Simulation summary

Calculations on the initial uptake of AsH3 with no inhibitor on clean silicon (100) with p(2×2) buckled dimers versus amorphous SiO₂ with OH groups at a density of 4.1 nm⁻² (p_precursor = 10 Pa) with transition-state theory on HSE06-D3(BJ)//r²SCAN+rVV10 (no better than guessing on published processes) (remark: r2SCAN+rVV10 missed its lab check on sticking probabilities; first steps on ideal surfaces, not a film's selectivity; one patch of a glass that a learned potential made; the limits are for a further step that takes 1 s or no time; the slab has a lower form; this approach missed its lab check on selectivity) yield a lower bound on log10 of the ratio of the uptake rate on bare Si to that on SiO₂ at 400 °C of 15.8, a lower bound on log10 of the ratio of the uptake rate on bare Si to that on SiO₂ at 500 °C of 13.3, a lower bound on log10 of the ratio of the uptake rate on bare Si to that on SiO₂ at 600 °C of 10.3, a high end of the range of log10(rate of uptake on adsorbate-free Si / rate on SiO₂) at 400 °C of 20.4, a high end of the range of log10(rate of uptake on adsorbate-free Si / rate on SiO₂) at 500 °C of 17.3 and a high end of the range of log10(rate of uptake on adsorbate-free Si / rate on SiO₂) at 600 °C of 16.2.